Computed values

InGaZnO4 (amorphous, low density, 4.75 g/cm³), O atom (bonded to 3 In; 3.43 Å from the defect) at an O vacancy holding one H (charge -1; as H on metal; the missing O was bonded to 3 In; nearest metals In at 2.0 Å, In at 2.2 Å, In at 2.3 Å, Ga at 3.2 Å and Zn at 3.6 Å) / r2SCAN meta-GGA (remark: not checked against measurements; a learned potential made the glass; it may ionize in a larger cell; metals trap two of the electrons, and in HSE06 such forms are almost never as stable as charge +1; without the cell's charged background, about 0.2 eV higher per unit of positive charge; with the core hole its sign may differ) / initial-state O 1s core-level binding energy shift relative to the O average in the defect-free film: -0.33 eV / O 1s binding energy shift without final-state effects, relative to the same atom in the absence of the defect: -0.20 eV